DFT results

Crystal; Space group; Theory; Lowest optical phonon at the zone centre (negative if imaginary) [cm⁻¹]
CuHfZn₂; F-43m; hybrid DFT (HSE06); 144.1